DFT results

Crystal; Symmetry; Functional; Incompressibility [GPa]
MgCd4O5; I-4; MACE-MPA-0 (machine-learned potential); 96